We ran revPBE on Ga₃In₂P₄As (space group Imm2, No. 44) (-1.6% biaxial strain in the (010) plane) and found that its electron effective mass m* is 0.08 m_e.